{"formula": "Mo3RuIrPt", "sg": "Amm2", "case": "at 4 GPa", "xc": "PBEsol", "cell volume per atom [Å³ per atom]": 14.4}